Within r2SCAN+rVV10, monoclinic AgBi3 [Pm] is found to have an E_f of 0.02 eV atom⁻¹.

chalcopyrite AgGaS2 [I-42d] was studied in r2SCAN, where its E_f equals -0.63 eV atom⁻¹. Experimentally, it has a formation enthalpy of -0.7846 eV/atom (298 K, EMF).